Calculated properties

According to WC, cubic ordered Cs₀.₂₅K₀.₇₅F [No. 221] (remark: doubtful: it includes the strain energy of another functional's geometry) has an energy of mixing from CsF and KF in the Fm-3m structure of 44.13 meV/atom.